amorphous SiO2 surface bearing 4.1 OH per square nanometre, etch step (*O)3Si(OH) + HF(g) + NH3(g) → (*O)3SiF + H2O(g) + NH3(g) (HF replacing OH, with NH3 as the proton's relay), at a site where one Si atom starts bonded to O at 1.59, O at 1.61, O at 1.64, O at 1.65 Å, 1.45 nm² cell; rev-vdW-DF2//r²SCAN+rVV10 (remark: not checked against measurements; one patch of a glass that a learned potential made; one site of one small amorphous model; the surface is metastable, as it has a lower form); co-adsorption energy of both molecules before reaction (negative if bound) -1.81 eV; reaction energy (from the separated reactants to the separated products) -0.30 eV; reaction energy (from the separated reactants to the adsorbed products, before desorption) -1.48 eV; desorption energy of both gaseous products 1.18 eV